r²SCAN+rVV10 predicts that Ga2SnPbSe2 (space group R3m) (remark: doubtful: the cells may differ in a second way, such as a distortion that only some of them made, so their differences needn't come from the stated change) has a lowest zone-center optical phonon frequency (negative if imaginary) of 23.43 cm-1.